Calculated properties

* OH-terminated α-cristobalite SiO2(101) with 4.9 single Si-OH groups per nm², band of the Ta-O stretch of OH bonded to Ta (the lower in wavenumber of 2 such; one mode per cell) at the reacting site before the step Ta-O-H* + HfCl4 → Ta-O-HfCl3* + HCl (earlier: TaCl5 binds at O-H and loses Cl as HCl, then H2O replaces the grafted group's Cl with OH, releasing HCl (four times)), supercell cross-section 1.6 nm²: r2SCAN+rVV10 mean length of the stretching bonds 1.985 Å, Cartesian force constant between the bond's two atoms (along the bond) 13.9 eV/Å²